When indium(II) oxide (space group I4/mmm, #139) is calculated with r²SCAN, the distance to the next valence band is 1.48 eV.
When C16H28N2O16S2 (space group P-1, #2) is calculated with r²SCAN+rVV10, the distance to the next valence band is 0.12 eV.